DFT results

zinc rhodium fluoride (ZnRhF₅) (C2/c, monoclinic), S_{F}, site 4e, (x, y, z) = (0, 0.12, 0.25), μ limit with the lowest defect E_form by r2SCAN with HSE06 band edges -> energy of formation for net charge +1 with the electron chemical potential at the VBM -0.18 eV, energy of formation for net charge 0 with the electron chemical potential at the VBM 0.90 eV, energy of formation for net charge -1 with the electron chemical potential at the VBM 3.05 eV
indium selenide (In₃Se₂) (Fdd2, orthorhombic), (010) surface plane, outermost layer half a layer of In, subsurface Se by r2SCAN+rVV10 -> E_surf 0.4 J/m2
BaSb₂O₆ (barium antimonate) (P-31m, trigonal), V_{O}, growth conditions giving the lowest defect formation energy by r2SCAN with HSE06 band edges -> energy of formation for net charge +2 with the electron chemical potential at the VBM -3.64 eV, energy of formation for net charge +1 with the electron chemical potential at the VBM -1.08 eV, energy of formation for net charge 0 with the electron chemical potential at the VBM 1.58 eV, energy of formation for net charge -1 with the electron chemical potential at the VBM 6.03 eV, energy of formation for net charge -2 with the electron chemical potential at the VBM 10.72 eV
CaSnO₂S(100) surface (P4mm, tetragonal), outermost layer CaO, subsurface SnOS and, on the other side, outermost layer SnOS, subsurface CaO by r²SCAN -> average surface energy 1.02 J/m2, energy of filled surface states above the top of the valence band 0.70 eV, depth of empty surface states below the conduction band minimum 0.21 eV, average of the principal surface stresses (mean of both faces, tension positive) 0.3 N/m
o-zirconium(IV) nitride, V_{N}, 4c position, (x, y, z) = (0.01, 0.25, 0.77) by r2SCAN with HSE06 band edges (remark: further charges may be stable) -> no. of unpaired electrons for defect charge +3 0.00, no. of unpaired electrons for defect charge +2 1, no. of unpaired electrons for defect charge +1 0.00
Al8SbAs7 (F-43m), Mg on Al's site, site 16e at 0.13 0.13 0.13 by r2SCAN with HSE06 band edges (remark: further charges may be stable) -> ε(0/−1) − E_v 0.46 eV, E_c − ε(0/−1) 1.19 eV
Ba2LaAg5S6 (C2/m), F on S's site, site 4i at 0.41 0 0.26, in the growth that favours it most by r2SCAN with HSE06 band edges -> defect formation energy E^f for a mid-gap Fermi level 1.48 eV
CsNiCl₃ (cesium nickel chloride) (P6₃/mmc, hexagonal), (11-20) surface plane, outermost layer half a layer of CsNiCl, subsurface Cl, from the bulk band edges by r2SCAN+U+rVV10 -> electron affinity (EA) 2.8 eV